At the PBEsol level, the band of the O-H stretch of OH bonded to Si (one mode per cell) at the reacting site before the step O-H* + SiMe3(NMe2) → O-SiMe3* + HNMe2 on Si(100)-(2×1), with one OH and one H on each dimer, and every OH on the same side of the row (1.2 nm² cell) (remark: not checked against measurements) shows an IR intensity per cell with the field normal to the surface of 19 km/mol.
At the HSE06 level, the Nb-N pair (Nb_Hf–N_O) in monoclinic HfO2 [P21/c] (minimum-energy configuration at every charge state) (remark: the supercell may bias an open shell's anisotropy; its two charges lie on unlike sites or axes; not checked against measurements) shows a thermodynamic transition level ε(0/-1) relative to the valence band maximum at a hydrostatic volumetric strain of -1.5% of 4.383 eV, a thermodynamic transition level ε(0/-1) relative to the valence band maximum at a hydrostatic volumetric strain of +1.5% of 4.270 eV, a (0/-1) charge transition level above the VBM at -2% biaxial strain in the (001) plane of 4.559 eV, a (0/-1) charge transition level above the VBM at +2% biaxial strain in the (001) plane of 4.134 eV, a defect level E(0/-1) − E_v, uniaxially stressed along [100] to -1% strain of 4.384 eV and a defect level E(0/-1) − E_v, uniaxially stressed along [100] to +1% strain of 4.251 eV.
According to PBEsol, a single Hf atom adsorbed on clean GaN(10-10) (remark: the same calculation in r2SCAN+rVV10 missed its lab check on barriers; the adatom is metastable, as it's lower once it enters or rearranges the surface; it may sink or react before it hops) has an E_d (hopping, easiest direction) of 1.803 eV.
At the LC-ωPBE-D3(BJ)/SMD//B3LYP-D4 level, the aqueous cleavage of the Si-C bond of Si(OH)3-CH3 (a cluster model of a low-k organosilicate) by HF (2 further explicit waters, etchant at 1 mol/L, associative path) (remark: this method missed its lab check) shows a Gibbs free energy of association of the separated reactants into the reactant complex at 25 °C of 25.6 kJ mol⁻¹, a Gibbs free energy of the first transition state (Si-F bond formation and 2 H transfers) relative to the separated reactants at 25 °C of 79.6 kJ mol⁻¹, a relative Gibbs energy of the intermediate adduct (25 °C, separated reactants taken as zero) of 72.8 kJ mol⁻¹, a ΔG_TS2 relative to the free reactants (Si-C breaking with H transfer, T = 25 °C) of 173.7 kJ mol⁻¹ and a G(product complex) − G(separated reactants) at 25 °C of -84.6 kJ mol⁻¹.
At the r2SCAN on HSE06 geometries level, the Ge-C pair (Ge_Al–C_Al) in alpha-Al2O3 [R-3c] (charge -1, spin 1/2, about C3 symmetry, nucleus: O with 3 Al at 1.84 to 1.93 Å and 1 Ge at 1.89 Å, 1.89 Å from the atom with the most spin, mean of 3 alike) (remark: this charge is never the stable one; in a test radical the isotropic part was over 25% off the all-electron value) shows an a_iso(¹⁷O) of -83.1 MHz and a ¹⁷O dipolar hyperfine coupling T (A∥ = a_iso + 2T) of -17.1 MHz.
According to r2SCAN+rVV10, wurtzite-structure ZnS with 41.7% of its cation sites occupied by Mg (σ = 0, single SQS configuration, Zn28Mg20S48) has a (Z*_11 + Z*_22)/2 of Zn, mean, with axis 3 along c of 1.92 e, a mean transverse (Born) effective charge Z*_T of Zn for displacement and polarization along c of 1.99 e, a (Z*_11 + Z*_22)/2 of Mg, mean, with axis 3 along c of 1.91 e, a mean transverse (Born) effective charge Z*_T of Mg for displacement and polarization along c of 2.02 e, a (Z*_11 + Z*_22)/2 of S, mean, with axis 3 along c of -1.92 e and a mean transverse (Born) effective charge Z*_T of S for displacement and polarization along c of -2.00 e.
At the r2SCAN on r2SCAN+rVV10 geometries level, a freestanding (111)-oriented cubic fluorite CeO2 (Fm-3m) film 5 cation layers thick (under +2% biaxial strain, clean surfaces) (remark: not checked against measurements) shows a surface energy γ (mean of both faces, relative to the equally strained crystal) of 0.95 J m-2, an energy relative to the bulk cubic (fluorite, Fm-3m) phase without strain of 331.3 meV per cation, an energy of the equally strained crystal that it was cut from relative to the bulk cubic (fluorite, Fm-3m) phase without strain of 16.6 meV per cation and an absolute difference in E_vac between the top and bottom surfaces of 0.00 eV.
According to r²SCAN, a Mg-vacancy complex (V_C–Mg_C) in C [Fd-3m] (overall spin moment 0 μB when the defect charge is 0, 1 μB when it is -1, metastable arrangement when it is -1) (remark: may be a broken-symmetry spin state; this method missed its lab check) has a charge-state transition level (-/0) referenced to the VBM of 1.86 eV and a charge-state transition level (-/0) under the CBM of 2.49 eV.
At the r2SCAN+rVV10//rev-vdW-DF2 level, AlH(CH3)2 on Al/Ni-terminated NiAl(110) with 7.5 preadsorbed CH3 per nm² (in-plane cell area 0.94 nm²) (remark: the same calculation in rev-vdW-DF2 missed its lab check on clean surfaces; the layer rearranges into a lower form than its reference; an adsorbed state may be short-lived) shows an adsorption energy E_ads (negative = bound) of -1.41 eV and an adsorption energy penalty vs. the clean surface (positive = weaker binding) of 0.68 eV.
According to DD-PBE0 on HSE06 geometries, the Zr-Ge pair (Zr_Al–Ge_Al) in wurtzite AlN [P63mc] (charge -1, spin 1/2, about Cs symmetry, nucleus: Zr with 4 N at 2.01 to 2.28 Å and 1 Ge at 2.60 Å, part of the defect and with the most spin) (remark: not checked against measurements) has a ⁹¹Zr nuclear quadrupole coupling constant (NQCC) of 38.2 MHz.
At the PBEsol level, the tetragonal polymorph of ZrO2 (P42/nmc) with 12.5% of its cation sites taken by La and 6.25% by W (σ = 0, single SQS configuration, Zr26La4W2O64) (remark: the same calculation in r2SCAN+rVV10 missed its lab check; the tetragonal cell is distorted, and is tetragonal only on average; the cell is held, and may deform if free; functionals disagree widely) shows a mean static dielectric constant at fixed strain of 60.9, a lowest eigenvalue of the clamped static dielectric tensor of 27.0, an intermediate principal clamped static permittivity ε^S of 54.0 and a highest principal component of the static clamped-strain permittivity of 101.6.
At the r2SCAN ΔSCF on HSE06 geometries level, an O atom (bonded to 2 Al at 1.76 to 1.86 Å and 1 Ga at 1.83 Å; 3.3 Å from the defect's centre; 0.1 Å into the amorphous Al2O3 from the interface) at an O vacancy with added NH (charge 0; 0.6 Å into the amorphous Al2O3 from the interface) in a stack of amorphous Al2O3 on amorphous InGa3Zn2O8 (remark: atoms' shifts narrowly missed their lab check; one small model of the interface; includes a wider rearrangement of the stack) shows an O 1s binding energy shift relative to the average inside the defect-free amorphous Al2O3 of 0.18 eV.
At the HSE06 on r2SCAN+rVV10 geometries level, polar orthorhombic (Pca21) Hf0.5Zr0.5O2 ((011) epitaxial film, biaxial strain of +1%, alloy modelled by one Hf16Zr16O64 SQS, spatially uniform switching via a tetragonal structure) shows a theoretical E_g (at the transition state) of 6.03 eV.
At the PBEsol level, the band of the rock of CH3 bonded to two Zn (mixed with the motion of the slab's own bonds; the lower in wavenumber of 2 such; one mode per cell) at the reacting site after the step AlMe2* → AlMe* + Me* (earlier: AlMe3 monomer dissociates at its bond to Me) on bare amorphous InGaZnO4 (1.2 nm² cell) (remark: not checked against measurements; one small patch, and a learned potential made the glass; the product may have lower forms; rough, from few k-points) shows an infrared band strength per cell, summed over the two in-plane axes of 160 km/mol.
According to optB86b-vdW on r2SCAN geometries, Ru diffusing by the vacancy mechanism in Pd2Si [P-62m] (substitutional on the Pd site, paired with V_Pd) (remark: the same calculation in r2SCAN missed its lab check) has an activation energy for diffusion with a frozen-in vacancy concentration of 1.29 eV.
At the optB88-vdW//rev-vdW-DF2 level, the splitting of surface-bound RhCl into adsorbed rhodium and chlorine atoms on Rh(100) (remark: the same calculation in rev-vdW-DF2 missed its lab check) shows an E_TS − E_IS, with the adsorbed reactant as initial state of 0.17 eV.
At the r2SCAN+rVV10//rev-vdW-DF2 level, the reaction Al(N(CH3)2)(Me-amd)* → Al(Me-amd)* + N(CH3)2* on Al/Ru-terminated RuAl(110) (Me-amd: N,N'-dimethylacetamidinate) (remark: this method puts whole depositions too far uphill; the slab's lower magnetic state isn't used) shows an energy change of the surface reaction, each species adsorbed on its own of 0.49 eV.
At the transition-state theory with Eckart tunneling on PBE0-D3(BJ)//ωB97X-D3(BJ) level, the protonolysis reaction MoHCl3(g) + H2(g) → MoH2Cl2(g) + HCl(g) (remark: the same calculation in ωB97M-V missed its lab check on rates) shows a log10 k at 100 °C (high-pressure limit, k in cm³ molecule⁻¹ s⁻¹) of -28.3, a log10 k at 200 °C (high-pressure limit, k in cm³ molecule⁻¹ s⁻¹) of -24.7, a log10 k at 300 °C (high-pressure limit, k in cm³ molecule⁻¹ s⁻¹) of -22.3 and a log10 k at 400 °C (high-pressure limit, k in cm³ molecule⁻¹ s⁻¹) of -20.7.
According to PBEsol on r2SCAN geometries, a substitutional Li impurity in W [Pm-3n] (energetically preferred site among the inequivalent ones) (remark: not checked against measurements) has a heat of solution of Li from bulk lithium of 2.06 eV.
At the rev-vdW-DF2 level, Nb_Si in δ-Ni2Si(100) (Ni termination, depth 3.5 Å) (indices refer to a cell with b < a < c) (remark: metastable, as a structure with a displaced host atom lies lower) shows a z(Nb) − z(top atoms of clean surface) of -3.68 Å, an off-center displacement of Nb of 0.17 Å, a Nb–Ni nearest-neighbour distance of 2.44 Å, a q_Bader(Nb) of 1.13 e and a largest atomic displacement in the host lattice of 0.30 Å.
At the optB88-vdW//rev-vdW-DF2 level, the reaction SiH2I2* → SiHI2* + H* on Si-terminated tetragonal WSi2(112) precovered with 4.0 N(CH3)2 per nm² (1.24 nm² cell) (remark: not checked against measurements) shows an energy change of the surface reaction, each species adsorbed on its own of -0.40 eV.
At the r2SCAN on r2SCAN+rVV10 geometries level, a C atom (bonded to 3 H and C; C-C 1.53 Å; one of 2 alike) of intact adsorbed AlEt3 on OH- and NH-covered beta-phase Si3N4(0001) (6.0 and 6.0 per nm², respectively) (0.67 nm⁻² coverage) (remark: the surface is metastable, as it has a lower form) shows a ground-state partial charge on C from Bader analysis of 0.03 e, a q_Bader(C) with the core hole (hole charge included) of -1.06 e, a number of electrons gained by the adsorbate on core-hole formation from Bader analysis, which overestimates the charge transfer of 0.06 and a difference between the highest and lowest initial-state C 1s shifts of like atoms of 0.12 eV.
At the r2SCAN+rVV10 level, the band of the antisymmetric C-H stretch of CH3 bonded to C (2 modes per cell) at the reacting site after the step Ru(EtCp)2 → C14H17Ru* + H* (Ru(EtCp)2 dissociates at a C-H bond of an ethyl's CH3) on pristine Ir(111) (in-plane cell area of 1.0 nm²) (remark: the product may have lower forms) shows an average length of the stretching bonds of 1.095 Å and an interatomic force constant along the bond axis, from the Cartesian Hessian of 29.4 eV/Å².
At the HSE06 level, the Sb-P pair (Sb_Si–P_Ge) in zinc-blende Si0.5Ge0.5 (an ordered alloy, charge +1, spin 1/2, about C3v symmetry, nucleus: Sb with 3 Ge at 2.61 Å and 1 P at 2.76 Å, part of the defect, 2.76 Å from the atom with the most spin) shows a f-electron spin density integrated over the atomic PAW sphere of 0.001 electrons.